DFT results

Compound, Space group, System, Theory, Remark, Result, lab value
Co2Ru4Ni6Cu3, C2/m, -, HSE06, -, density of electronic states g(E) within roughly 0.4 eV on either side of the Fermi level 0.405 states/eV per atom; spin polarization near the Fermi level -0.80 %; maximum atom-resolved spin moment 2.201 μ_B, -
La2Pt3NiAl4, P-4m2, "neutral Pt vacancy (5-fold site), vs. pure elements, 30 atoms/cell", r2SCAN, -, ΔEf 3.46 eV, -
ZrMoSi4C6, Pmm2, "Sc on the Zr site, 1 out of 4", r2SCAN, -, a-axis lattice constant 3.155 Å; unit cell dimension b 3.173 Å; c lattice constant 13.97 Å; ⟨d⟩ from the doped site to its 4 NNs 2.178 Å; per-atom volume change ΔV/V0 -0.239 %, -
Al2GeO5(001), Cmcm, 14.2 Å slab, HSE06, -, electron affinity 3.88 eV, -
ε-tantalum mononitride, P-62m, -, r2SCAN, -, a-axis lattice constant 5.201 Å; c lattice constant 2.909 Å, "a = 5.191, c = 2.906 Å (ε, hexagonal)"
BaSr2Ga2Si2, -, "thin (010)-oriented layer, ~12 Å thick, indexed on the ordered crystal's axes, outermost Ba replaced by Na", PBEsol, -, E_vac − EF 3.23 eV, -
BaSrNH, Cm, -, PBEsol, -, ε(0) 18.8, -
ThIrBi, -, "thin (110)-oriented layer, ca. 7 Å thick, outermost thorium exchanged for lanthanum", r2SCAN, -, E_vac − EF 3.33 eV, -
AcOBr, P4/nmm, "(100) surface, 10.7 Å film", HSE12, -, electron affinity 1.31 eV, -
Y3Zr3TaN8, R-3m, "neutral Ta self-interstitial, vs. pure elements, 60 atoms/cell", r²SCAN+SOC, doubtful, ΔEf 0.27 eV, -
Sc4RhZnGa2, R-3m, "neutral Zn vacancy, 32-atom cell", PBEsol, -, density of electronic states g(E) within roughly 0.4 eV on either side of the Fermi level 0.615 states/eV per atom, -
RhZnSn, F-43m, "Ni on the Zn site, 1 out of 8", MACE-MPA-0 (machine-learned potential), -, substitution energy 0.70 eV, -
Ta2NbW6Al3, Immm, -, r2SCAN, -, polycrystalline shear wave velocity 1.828 km s⁻¹; ΘD (elastic) 244.4 K, -
CrPdP(10-10), P-62m, 5.5 Å slab, SevenNet-0 (machine-learned potential), -, surface formation energy 1.00 J m-2, -
TiRhCoSn(110), F-43m, 6.5 Å slab, rVV10, not the ground state, net magnetization 0.00 μ_B/atom, -
W2RuPt(100), I4/mmm, 5.8 Å slab, HSE06, -, computed electronic band gap 0.00 eV, -
CaAu4Cd2, I4/mmm, "(100) surface, 10.6 Å film", r²SCAN+SOC, doubtful: it includes the strain energy of another functional's geometry, surface formation energy 1.09 J m-2, -
MnFe5Co2(010), Cmm2, 3.9 Å slab, PBEsol, doubtful, surface formation energy 2.71 J m-2, -
SrLaIn, P63/mmc, -, PBEsol, -, atomic volume 32.9 A^3/atom, -
Cd4Hg2Se3Te3, Pm, "neutral Cd vacancy (next to 1 Se and 3 Te), vs. pure elements, 24 atoms/cell", PBEsol, -, ΔEf 2.17 eV, -
ScMo2Al4, I4/mmm, -, r2SCAN, -, density of electronic states g(E) within roughly 0.4 eV on either side of the Fermi level 0.453 states/eV per atom; Hill shear modulus 94.63 GPa; VRH Young's modulus 233.2 GPa; elastic tensor component C11 255.9 GPa; elastic tensor component C12 105.7 GPa; elastic tensor component C13 64.81 GPa, -
V2AlF9, P-3m1, "Ti substituting for V, 1 in 6", r²SCAN+rVV10, -, net spin magnetic moment per cell 11 μ_B; maximum atom-resolved spin moment 1.828 μ_B, -
L21 Co2FeAl, -, "Ir on the Co site, 1 out of 16", LDA, -, density of electronic states g(E) within roughly 0.4 eV on either side of the Fermi level 0.710 states/eV per atom; spin polarization near the Fermi level -38.07 %; net spin magnetic moment per cell 38.91 μ_B; maximum atom-resolved spin moment 2.653 μ_B, -
RhPt3Pd3(10-11), R-3, 11.4 Å slab, BEEF-vdW, -, E_vac − EF 5.55 eV, -